Simulation summary

Task: estimate the PET-MAD-S 1.6 (machine-learned potential) result for tetragonal Sc2YP3 (space group P4/mmm).
Answer: E_form -1.73 eV per atom

Q: What does PET-MAD-S 1.6+D3(BJ) (machine-learned potential) give for trigonal Ga5InSbAs5 (space group P3m1)?
A: The E_form is -0.37 eV per atom.